Compound  System  Functional  Result
homogeneous gas-phase silylation step RhCl(PF₃)₂ + Si₂H₆ → Rh(SiH₃)(PF₃)₂ + SiH₃Cl  -  ωB97X-D3(BJ)  length of the first reactant's rhodium–chlorine bond undergoing reaction 2.26 Å; Rh-Cl Mayer BO (reacting bond, reactant 1) 0.86; q(Rh) (Hirshfeld, reactant 1) 0.13 e; reactive silicon–silicon bond length in the second reactant 2.33 Å; MBO of the reacting Si–Si bond in reactant 2 0.95; Hirshfeld stockholder charge on the Si atom where the second reactant reacts 0.2 e
gaseous RhCl  name: rhodium monochloride  ωB97X-D3(BJ)  Rh-Cl internuclear distance 2.271 Å
the gas-phase ligand exchange Rh(CH2CHCH2)(CO)2 + AlCl3 → RhCl(CO)2 + Al(CH2CHCH2)Cl2  -  ωB97X-D3(BJ)  length of the newly formed Rh–Cl bond in the first product 2.24 Å; Mayer bond order (MBO) of the newly formed Rh–Cl bond in the first product 0.84; Hirshfeld atomic charge of rhodium in product 1 0.27 e; Al-C distance (new bond, second product) 1.94 Å; Al–C Mayer bond order in the second product (new bond) 1.52; Hirshfeld charge at the Al center of the second product 0.48 e
the product complex of the gas-phase silylation RhCl3 + SiH4 → Rh(SiH3)Cl2 + HCl  singlet  ωB97X-D3(BJ)  Rh–Cl distance (bond broken in the reaction) 2.43 Å; Mayer bond order (MBO) of the Rh–Cl bond cleaved during the reaction 0.47; H–Si distance (bond broken in the reaction) 3.62 Å; Mayer bond order (MBO) of the H–Si bond cleaved during the reaction 0.00; Rh–Si distance (bond formed in the reaction) 2.27 Å; bond order (Mayer) of the Rh–Si bond formed on going from reactants to products 0.99
saddle point for the gas-phase RhCl(CO)₂ + SiH₂Cl₂ → RhH(CO)₂ + SiHCl₃ ligand-exchange reaction  singlet path, step 2 of 2  ωB97X-D3(BJ)  Rh–Cl distance (bond broken in the reaction) 2.45 Å; Mayer bond order (MBO) of the Rh–Cl bond cleaved during the reaction 0.45; Si–H distance (bond broken in the reaction) 3.55 Å; Mayer bond order (MBO) of the Si–H bond cleaved during the reaction 0.00; Rh–H distance (bond formed in the reaction) 1.56 Å; bond order (Mayer) of the Rh–H bond formed on going from reactants to products 0.90
gas-phase protolysis Rh(acac)3 + HCl → Rh(acac)2Cl + Hacac  Hacac: acetylacetone (enol), acac: acetylacetonate  ωB97X-D3(BJ)  length of the newly formed Rh–Cl bond in the first product 2.22 Å; Mayer bond order (MBO) of the newly formed Rh–Cl bond in the first product 1.05; Hirshfeld atomic charge of rhodium in product 1 0.55 e; H-O distance (new bond, second product) 1.01 Å; H–O Mayer bond order in the second product (new bond) 0.86
saddle point for the gas-phase RhCl₃ + BH₃ → RhHCl₂ + BH₂Cl ligand-exchange reaction  triplet path  ωB97X-D3(BJ)  d(Rh–Cl) of the breaking bond 2.22 Å; Mayer bond order of the breaking Rh–Cl bond 0.83; d(B–H) of the breaking bond 1.32 Å; Mayer bond order of the breaking B–H bond 0.56; Rh-H distance (forming bond) 1.82 Å; Mayer bond order of the forming Rh-H bond 0.41
pre-reaction complex of the gas-phase insertion RhCl(CO)₂ + SiCl₂ → Rh(SiCl₃)(CO)₂  singlet  ωB97X-D3(BJ)  Rh–Cl distance (bond broken in the reaction) 2.39 Å; Mayer bond order (MBO) of the Rh–Cl bond cleaved during the reaction 0.47; Rh–Si distance (bond formed in the reaction) 3.21 Å; bond order (Mayer) of the Rh–Si bond formed on going from reactants to products 0.03; Si–Cl distance (bond formed in the reaction) 2.31 Å; bond order (Mayer) of the Si–Cl bond formed on going from reactants to products 0.71
the transition state of the gas-phase protolysis RhCl3 + N2H4 → Rh(NH2NH)Cl2 + HCl  singlet path  ωB97X-D3(BJ)  d(Rh–Cl) of the breaking bond 2.48 Å; Mayer bond order of the breaking Rh–Cl bond 0.48; d(H–N) of the breaking bond 1.42 Å; Mayer bond order of the breaking H–N bond 0.25; Rh-N distance (forming bond) 1.95 Å; Mayer bond order of the forming Rh-N bond 1.40
saddle point for the gas-phase RhCl₃ + Al(C₂H₅)₃ → Rh(C₂H₅)Cl₂ + Al(C₂H₅)₂Cl ligand-exchange reaction  singlet path, step 2 of 2  ωB97X-D3(BJ)  Rh–Cl distance (bond broken in the reaction) 2.94 Å; Mayer bond order (MBO) of the Rh–Cl bond cleaved during the reaction 0.18; Al–C distance (bond broken in the reaction) 3.35 Å; Mayer bond order (MBO) of the Al–C bond cleaved during the reaction 0.00; Rh–C distance (bond formed in the reaction) 1.98 Å; bond order (Mayer) of the Rh–C bond formed on going from reactants to products 1.05
gaseous RhCl4⁺  singlet, cation of: rhodium tetrachloride  ωB97X-D3(BJ)  Rh–Cl distance (center to ligand) 2.117 Å; smallest Cl–Rh–Cl bond angle 109 degrees; largest Cl–Rh–Cl bond angle 110 degrees
pre-reaction complex of the gas-phase ligand exchange RhCl₃ + Al(C₂H₅)₃ → Rh(C₂H₅)Cl₂ + Al(C₂H₅)₂Cl  singlet  ωB97X-D3(BJ)  Rh–Cl distance (bond broken in the reaction) 2.24 Å; Mayer bond order (MBO) of the Rh–Cl bond cleaved during the reaction 1.01; Al–C distance (bond broken in the reaction) 2.00 Å; Mayer bond order (MBO) of the Al–C bond cleaved during the reaction 0.65; Rh–C distance (bond formed in the reaction) 2.30 Å; bond order (Mayer) of the Rh–C bond formed on going from reactants to products 0.48